- Bi₂O₅Ti in Cmc2₁, #36: Boltzmann equation in r2SCAN share of the lattice thermal conductivity that is tunnelling between modes at 300 K by the Boltzmann equation in r2SCAN 35.28 %, ratio of the best direction's lattice thermal conductivity to the worst's at 300 K by the Boltzmann equation in r2SCAN 1.40, lattice thermal conductivity in r2SCAN at 300 K in the worst direction 1.12 W/(m K), mean width of the phonons, as a share of their frequency, at 300 K by the Boltzmann equation in r2SCAN 6.02 %, mean lattice thermal conductivity at 300 K by the Boltzmann equation in r2SCAN 1.34 W/(m K)
- CdCuGaS₃ in Cm, #8: Boltzmann equation in r2SCAN share of the lattice thermal conductivity that is tunnelling between modes at 300 K by the Boltzmann equation in r2SCAN 1.54 %, ratio of the best direction's lattice thermal conductivity to the worst's at 300 K by the Boltzmann equation in r2SCAN 1.35, lattice thermal conductivity in its worst direction at 300 K by the Boltzmann equation in r2SCAN 5.36 W/(m K), mean width of the phonons, as a share of their frequency, at 300 K by the Boltzmann equation in r2SCAN 2.40 %, mean lattice thermal conductivity at 300 K by the Boltzmann equation in r2SCAN 6.22 W/(m K)
- Al₂O₆Sr₃ in I4/mmm, #139: Boltzmann equation in r2SCAN share of the lattice thermal conductivity that is tunnelling between modes at 300 K by the Boltzmann equation in r2SCAN 5.47 %, ratio of the best direction's lattice thermal conductivity to the worst's at 300 K by the Boltzmann equation in r2SCAN 1.62, lattice thermal conductivity in its worst direction at 300 K by the Boltzmann equation in r2SCAN 6.32 W/(m K), mean width of the phonons, as a share of their frequency, in r2SCAN at 300 K 1.8 %, mean lattice thermal conductivity at 300 K by the Boltzmann equation in r2SCAN 8.93 W/(m K)
- GeHfTe₃ in Pnma, #62: Boltzmann equation in r2SCAN+rVV10 share of the lattice thermal conductivity that is tunnelling between modes at 300 K by the Boltzmann equation in r2SCAN 5.15 %, ratio of the best direction's lattice thermal conductivity to the worst's at 300 K by the Boltzmann equation in r2SCAN 8.41, lattice thermal conductivity in its worst direction at 300 K by the Boltzmann equation in r2SCAN 0.43 W/(m K), mean width of the phonons, as a share of their frequency, at 300 K by the Boltzmann equation in r2SCAN 2.24 %, mean lattice thermal conductivity at 300 K by the Boltzmann equation in r2SCAN 1.50 W/(m K)